Q: What does PBEsol give for a neutral S vacancy (site 1 of 3) in a sheet of Hf2ZrSeS5 (36-atom cell)?
A: The height between the outermost atoms is 3.289 Å, the mean outward shift of the defect site's first shell of neighbours is 0.393 Å and the largest shift of a host atom is 0.399 Å.

Task: estimate the r2SCAN result for Br substituting for Te (site 1 of 2) in a sheet of MoSeTe (12.5% Br).
Answer: height between the outermost atoms 3.934 Å, mean distance from the doped site to its 3 nearest neighbours 2.602 Å and change in area per atom 0.033 %

Task: estimate the PBEsol result for In substituting for Pt in a sheet of PtSe2 (8.33% In).
Answer: height between the outermost atoms 2.768 Å, mean distance from the doped site to its 6 nearest neighbours 2.721 Å and change in area per atom 0.650 %

Task: estimate the LDA result for a slab cut parallel to the (0001) plane of NbLiO3 (about 9 Å thick, with hydrogen in place of the outermost lithium).
Answer: height between the outermost atoms 6.597 Å and distance from a replaced site to the nearest atom of the rest of the film 1.571 Å

Q: What does PBE give for N-site C (C_N) (1-fold site) in a sheet of MoBiN3 (with 16.7% carbon)?
A: The height between the outermost atoms is 3.556 Å, the mean distance from the doped site to its nearest neighbour is 1.764 Å and the change in area per atom is -0.073 %.

Task: estimate the PBE result for a neutral I vacancy (V_I) in a sheet of GeI2 (cell size N_atoms = 36).
Answer: height between the outermost atoms 3.584 Å, mean outward shift of the defect site's first shell of neighbours -0.141 Å and largest shift of a host atom 0.238 Å

Q: What does PBEsol give for a slab cut parallel to the (100) plane of TiSi (about 10 Å thick, with vanadium in place of the outermost silicon)?
A: The height between the outermost atoms is 8.126 Å.

Q: What does r2SCAN give for Cl-site S (S_Cl) in a sheet of YCl (with 25% sulfur)?
A: The height between the outermost atoms is 6.136 Å, the mean distance from the doped site to its 3 nearest neighbours is 2.603 Å and the change in area per atom is 7.032 %.

Q: What does PBE give for Se-site Cl (Cl_Se) (6-fold site) in a sheet of Bi2Se3 (+1% in-plane biaxial strain, 16.7% Cl doping)?
A: The height between the outermost atoms is 6.951 Å, the mean distance from the doped site to its 6 nearest neighbours is 3.163 Å and the change in area per atom is 0.000 %.

Task: estimate the r2SCAN result for As substituting for S in a sheet of Cu2WS4 (6.25% As).
Answer: height between the outermost atoms 2.680 Å, mean distance from the doped site to its 3 nearest neighbours 2.395 Å and change in area per atom 0.365 %

Task: estimate the PBEsol result for a neutral O vacancy in a sheet of SnO (36-atom cell).
Answer: height between the outermost atoms 2.482 Å, mean outward shift of the defect site's first shell of neighbours -0.102 Å and largest shift of a host atom 0.328 Å

Task: estimate the PBE result for S-site As (As_S) in a sheet of GaS (+1.2% in-plane biaxial strain, 12.5% As doping).
Answer: height between the outermost atoms 4.712 Å, mean distance from the doped site to its 3 nearest neighbours 2.405 Å and change in area per atom 0.000 %